optB88-vdW gives a (1 1 0) slab of CaSn2S3 [I4/mmm] (5.7 Å film) an electron affinity of 2.70 eV.